Relaxed structures from a DFT study of amorphous Ru48Ta12N40; melt-quenched

They can include metastable forms, forms that only their symmetry keeps from distorting, and reference structures, such as a clean host or a free molecule. Many lattices were held, and may come from another functional. Learned potentials proposed many of the starting structures, and made any amorphous part.

A cell of the glass (56 N, 67 Ru and 17 Ta atoms), relaxed in PBEsol with its volume free:
140
Lattice="11.9028 0 0 0 11.9028 0 0 0 11.9028" pbc="T T T"
N 5.232 6.543 0.025
Ta 0.901 4.264 0.213
N 3.165 11.184 0.264
Ru 2.331 1.133 0.417
Ru 4.065 3.191 0.494
N 2.824 4.835 0.483
Ru 2.321 9.35 0.529
Ta 3.374 6.815 0.706
N 7.655 11.766 0.745
N 5.689 10.091 0.828
Ru 5.665 8.153 1.14
Ru 5.882 5.275 1.437
N 0.628 9.788 1.378
Ru 10.366 3.534 1.503
N 11.226 7.263 1.473
Ru 6.284 1.021 1.629
Ru 8.017 6.844 1.73
Ta 11.272 11.728 1.782
N 1.423 0.401 2.018
N 11.869 4.762 1.986
Ta 7.745 10.123 2.008
Ta 4.275 10.876 2.076
N 10.476 1.701 2.173
N 9.72 10.42 2.152
Ru 0.568 2.221 2.264
N 3.553 2.844 2.398
Ru 8.129 4.343 2.448
Ru 0.927 8.039 2.404
Ru 10.016 8.496 2.369
N 7.181 2.574 2.476
Ru 3.157 4.749 2.518
Ru 10.303 5.878 2.588
N 2.454 6.716 2.555
N 6.927 8.296 2.674
N 4.884 0.678 2.999
Ru 5.364 3.292 2.965
Ru 3.546 8.386 2.958
Ru 1.65 10.488 2.958
Ru 2.908 1.2 3.124
N 4.942 5.274 3.257
Ru 5.918 6.944 3.61
Ru 0.598 4.274 3.784
N 4.78 9.768 3.843
N 7.622 11.099 3.801
N 11.324 11.539 3.891
Ru 10.087 1.273 4.032
N 1.284 2.432 4.028
Ru 9.63 10.565 4.201
Ru 7.456 2.777 4.405
Ru 9.888 3.953 4.415
Ru 2.188 6.35 4.448
Ru 6.705 9.453 4.445
Ru 8.908 7.698 4.493
Ru 11.56 6.868 4.63
Ru 7.763 5.406 4.789
Ru 5.158 1.042 4.904
Ru 1.611 8.84 4.868
Ru 3.477 10.806 5.014
Ru 7.981 0.328 5.348
Ta 4.775 4.727 5.304
Ru 0.741 11.312 5.284
N 5.753 2.866 5.426
Ru 0.068 2.047 5.54
N 0.678 5.394 5.48
Ta 4.305 8.169 5.481
N 10.3 7.753 5.797
N 3.592 6.342 5.978
N 1.597 0.929 6.106
N 6.402 5.478 6.245
Ru 6.809 7.438 6.209
Ru 11.141 9.425 6.215
N 4.239 0.084 6.393
Ru 9.297 2.427 6.372
N 3.404 3.634 6.377
Ru 9.783 5.933 6.363
N 2.87 9.447 6.36
Ru 8.554 9.764 6.444
Ru 10.276 11.898 6.481
Ru 5.929 10.985 6.575
Ru 11.53 4.098 6.832
Ru 6.652 1.961 6.949
Ta 2.138 5.131 6.94
N 5.531 8.991 6.908
Ta 3.233 1.771 7.055
Ru 7.755 4.329 7.179
N 7.989 8.256 7.509
Ta 1.418 8.861 7.642
N 1.447 6.894 7.747
Ru 0.739 0.552 7.816
Ru 8.027 11.827 7.939
N 4.995 1.986 8.246
N 1.014 3.988 8.247
N 10.432 6.282 8.2
N 11.39 8.912 8.234
Ru 10.71 2.022 8.444
Ru 8.199 6.57 8.42
Ta 4.571 9.274 8.659
Ta 10.716 10.709 8.701
N 2.505 0.936 8.818
Ru 9.81 4.524 8.842
Ru 8.154 2.43 8.938
N 3.333 5.412 8.863
Ru 5.843 3.759 8.954
N 4.291 4.729 8.964
Ru 0.3 5.742 8.964
Ru 8.195 9.291 9.136
Ru 5.905 0.509 9.166
N 2.536 9.384 9.239
Ru 2.662 7.266 9.321
Ru 1.369 2.528 9.366
N 6.78 5.59 9.434
Ru 10.296 7.754 9.486
N 8.935 11.077 9.547
N 4.566 7.57 9.62
N 4.51 11.091 9.559
N 0.474 11.351 9.65
N 6.35 9.299 9.741
Ru 3.892 2.025 10.075
Ta 2.503 11.209 10.145
Ta 6.352 7.357 10.423
Ru 9.963 3.066 10.815
Ru 11.714 1.037 10.856
N 8.09 2.459 10.933
Ta 8.678 0.465 11.03
Ta 7.574 4.541 10.969
N 0.03 5.659 11.029
N 10.645 9.005 11.033
N 2.295 2.713 11.146
N 2.211 7.64 11.241
Ru 6.159 2.095 11.252
Ru 7.058 10.275 11.305
Ru 9.894 5.702 11.441
Ru 4.965 11.769 11.447
Ru 0.01 10.439 11.464
Ta 0.189 7.609 11.574
N 8.07 6.532 11.678
Ru 8.92 8.356 11.665
N 11.566 2.721 11.819
N 10.396 11.773 11.85
N 5.793 3.973 11.85

A cell of the glass (56 N, 67 Ru and 17 Ta atoms), relaxed in PBEsol with its volume free:
140
Lattice="11.8343 0 0 0 11.8343 0 0 0 11.8343" pbc="T T T"
Ta 7.193 2.902 0.034
Ru 6.773 9.71 0.038
N 5.723 1.508 0.145
N 5.731 6.058 0.06
N 9.434 6.118 0.105
N 7.509 11.491 0.292
Ru 4.112 2.656 0.531
N 9.102 3.363 0.522
Ru 2.734 5.722 0.452
N 7.789 8.088 0.501
Ru 1.501 3.359 0.605
Ru 9.304 9.28 0.6
Ru 4.138 10.283 0.639
Ru 11.741 11.581 0.821
Ru 2.432 0.608 1.008
Ta 7.608 6.058 1.055
N 5.411 8.899 1.128
Ta 10.821 2.659 1.258
Ru 2.318 8.202 1.276
N 10.713 8.103 1.439
Ru 6.052 0.147 1.533
N 3.214 4.079 1.497
N 1.2 9.837 1.547
N 6.964 4.132 1.725
Ru 5.042 5.07 1.749
Ru 8.654 11.492 1.906
N 9.447 1.367 2.121
N 10.943 4.491 2.277
Ru 8.894 4.258 2.516
Ru 11.226 9.732 2.543
N 9.235 9.75 2.545
N 1.212 6.997 2.619
Ru 6.039 2.662 2.683
Ru 1.103 4.802 2.714
N 8.84 6.344 2.73
Ta 10.872 6.527 2.706
N 6.192 6.399 2.755
N 3.432 8.9 2.84
Ru 3.899 1.338 2.869
Ru 5.279 8.133 2.875
Ru 3.088 6.385 3.005
Ru 1.413 11.241 3.02
Ru 1.349 2.152 3.094
Ru 10.9 0.669 3.214
Ru 4.131 10.638 3.273
Ru 3.358 3.86 3.46
Ru 8.443 1.846 3.745
Ru 10.882 3.206 3.915
N 6.949 8.78 3.965
N 0.642 9.582 4.025
Ru 6.236 0.369 4.152
Ta 7.631 6.865 4.227
Ta 8.448 10.202 4.383
N 6.604 2.367 4.475
Ru 5.174 5.712 4.458
Ru 0.856 7.707 4.463
N 4.318 0.341 4.583
N 10.74 7.006 4.632
Ru 3.47 8.303 4.735
N 1.72 0.065 4.988
N 8.072 0.288 5.042
Ru 1.311 3.847 5.145
N 7.082 5.104 5.058
Ru 8.799 4.077 5.203
Ru 5.761 9.708 5.204
Ta 2.944 1.8 5.353
N 10.124 9.907 5.401
Ru 0.239 1.516 5.454
Ru 2.833 5.755 5.593
Ta 0.213 10.664 5.693
N 2.118 7.523 5.905
Ru 3.248 10.843 5.996
Ru 11.611 5.894 6.071
Ru 9.916 8.017 6.099
N 8.041 7.366 6.198
Ta 6.27 3.721 6.278
N 10.585 0.449 6.374
N 4.495 2.727 6.423
N 9.959 4.936 6.446
N 4.652 5.445 6.396
N 4.229 9.141 6.377
Ta 8.963 1.798 6.459
Ru 7.108 11.614 6.719
Ru 11.126 3.409 6.89
Ru 7.729 9.197 6.931
N 1.605 10.07 7.05
N 3.036 0.751 7.218
N 7.034 1.831 7.191
Ru 0.865 8.163 7.272
Ta 4.282 7.274 7.379
Ru 9.876 10.67 7.353
Ta 5.058 1.1 7.599
Ru 3.596 4.129 7.632
N 10.882 8.956 7.601
Ru 1.644 2.321 7.726
Ru 5.285 10.028 7.81
Ru 8.749 4.477 7.882
N 0.076 6.4 7.905
N 6.716 4.487 8.096
Ru 11.22 0.879 8.185
Ru 1.238 4.89 8.152
Ru 7.993 7 8.15
N 6.013 6.95 8.3
N 7.138 10.494 8.368
N 2.62 7.888 8.569
Ta 2.311 11.128 8.578
Ru 10.598 7.53 8.901
N 1.133 0.887 9.014
Ru 6.977 2.791 9.079
Ru 9.472 2.265 9.155
N 9.317 6.01 9.152
N 4.279 10.931 9.234
N 10.143 11.088 9.329
N 5.482 1.489 9.417
N 4.26 4.555 9.434
Ru 11.763 3.318 9.511
Ru 3.143 6.242 9.581
Ru 8.512 9.674 9.553
Ru 6.244 8.417 9.668
N 0.953 10.08 9.748
Ta 5.998 5.627 9.823
Ru 3.726 9.052 9.779
Ru 1.203 8.109 10.05
Ru 2.734 3.559 10.094
N 8.144 1.657 10.389
N 7.436 4.321 10.537
Ru 11.039 9.727 10.52
Ru 0.778 5.407 10.649
Ru 8.532 7.326 10.619
Ta 9.672 4.516 10.71
Ta 4.503 0.399 10.789
N 3.033 1.738 10.844
Ru 0.981 1.284 10.889
Ta 9.236 0.072 10.99
N 11.589 3.876 11.449
Ru 1.79 10.294 11.493
N 10.882 1.13 11.595
Ru 11.097 7.242 11.565
N 1.236 7.174 11.765
Ru 4.554 7.6 11.785

A cell of the glass (56 N, 67 Ru and 17 Ta atoms), relaxed in PBEsol with its volume free:
140
Lattice="11.9748 0 0 0 11.9748 0 0 0 11.9748" pbc="T T T"
N 8.493 4.266 0.145
Ru 10.609 10.099 0.055
N 5.9 5.956 0.174
Ru 11.586 7.539 0.238
Ru 1.76 4.879 0.364
N 6.274 2.256 0.463
Ru 2.733 2.525 0.555
N 1.166 1.489 0.716
Ru 6.717 7.712 0.714
N 2.278 9.486 0.786
N 11.276 4.009 1.073
Ta 2.495 7.44 1.135
Ta 5.536 0.342 1.185
Ru 8.431 0.174 1.275
Ru 4.981 3.456 1.319
N 11.926 11.104 1.27
Ru 11.454 1.044 1.576
Ru 7.125 4.998 1.556
Ru 9.139 6.61 1.641
Ru 8.727 9.087 1.695
N 4.788 10.473 1.742
N 4.005 1.623 1.824
Ru 9.485 3.92 1.89
N 2.863 5.393 1.873
Ru 4.771 6.151 1.865
N 0.613 7.435 1.962
Ru 0.697 9.421 2.099
Ru 11.662 5.668 2.223
Ru 7.255 2.402 2.273
N 6.945 8.791 2.353
Ru 10.324 10.919 2.471
N 6.922 0.383 2.652
N 3.613 7.534 2.906
Ta 5.01 8.945 3.096
Ru 9.672 1.565 3.175
N 11.537 2.132 3.256
Ru 6.98 6.97 3.291
N 9.524 9.463 3.556
N 0.85 4.994 3.715
N 1.101 10.491 3.731
Ta 3.671 1.984 3.76
Ru 5.669 4.609 3.787
Ru 9.745 7.564 3.771
Ta 2.816 5.764 3.873
Ta 0.304 0.428 4.148
N 3.8 3.942 4.123
Ru 11.207 3.896 4.099
N 6.61 2.957 4.2
Ru 8.354 3.884 4.171
N 1.983 1.376 4.422
Ru 11.338 9.648 4.524
N 3.919 9.911 4.502
N 8.931 0.468 4.582
Ta 6.939 1.028 4.653
N 7.277 5.54 4.697
N 4.861 0.862 4.771
N 6.026 8.151 4.765
Ru 0.066 6.365 4.925
Ta 2.111 9.259 4.974
Ru 8.833 10.568 4.966
N 1.973 7.196 5.153
N 6.742 10.913 5.263
N 10.143 6.634 5.395
N 9.839 3.876 5.523
Ta 4.903 11.085 5.775
N 11.433 0.97 5.941
Ta 9.506 1.905 5.925
Ru 3.916 4.565 5.998
Ta 6.27 6.637 5.992
Ru 8.818 5.454 6.258
Ru 1.285 1.79 6.379
Ru 6.979 9.151 6.372
N 2.675 3.168 6.527
N 0.493 5.26 6.541
N 11.77 9.178 6.484
N 2.039 10.494 6.497
N 7.638 1.655 6.633
Ta 9.908 8.273 6.634
Ru 0.058 11.174 6.685
N 8.742 9.951 6.796
Ru 2.902 6.956 6.874
N 7.913 7.303 7.044
N 4.683 6.085 7.055
N 5.113 9.521 7.191
N 4.365 0.407 7.49
Ru 11.358 3.961 7.454
Ru 6.078 1.53 7.782
Ru 2.037 4.534 7.792
Ru 1.329 9.05 7.831
Ru 11.044 1.37 7.901
N 9.619 4.843 7.921
Ru 0.473 6.595 7.911
Ru 9.475 11.364 7.872
Ru 3.429 2.154 8.043
Ta 2.453 11.606 8.131
N 6.208 3.418 8.323
N 10.701 7.447 8.283
Ru 3.819 8.804 8.415
Ru 8.605 1.857 8.488
Ta 4.863 4.903 8.714
Ru 6.058 10.158 8.741
Ru 7.935 4.239 8.765
Ru 7.736 7.621 9.014
Ru 1 2.444 9.097
Ru 11.671 11.052 9.165
N 6.369 6.177 9.303
N 2.531 9.905 9.306
Ru 9.966 6.053 9.436
Ru 2.618 6.659 9.442
Ru 4.785 0.234 9.499
N 1.234 0.48 9.596
N 7.531 9.4 9.627
Ru 7.359 0.21 9.843
Ru 10.251 3.423 9.777
Ru 11.318 8.454 9.804
Ru 9.346 9.988 9.842
Ru 0.546 4.891 9.866
Ru 5.225 7.636 10.142
Ru 5.916 2.694 10.186
Ru 2.966 3.743 10.178
Ru 9.953 0.57 10.281
Ru 2.824 1.193 10.52
Ru 1.703 8.789 10.825
N 0.275 10.118 10.818
Ta 7.61 5.712 10.919
N 3.384 7.635 11.087
N 10.233 2.226 11.276
N 4.632 3.772 11.281
Ru 9.154 7.828 11.338
Ru 0.461 0.067 11.445
Ru 4.059 5.674 11.366
N 4.204 11.883 11.397
Ta 8.181 2.342 11.525
N 0.322 5.898 11.476
Ru 7.381 10.044 11.47
N 5.724 8.943 11.564
Ru 0.131 2.838 11.694
N 7.045 11.935 11.786
Ru 10.367 5.323 11.857
Ta 4.029 10.011 11.934
